Simulation summary

Within DFT-r2SCAN, a crystalline Ti3ZrN4/a-ZrO2 stack, interfacial oxygen 4.5 nm⁻² (remark: a learned potential made the glass; this method failed its lab check) is found to have an effective work function of 4.526 eV.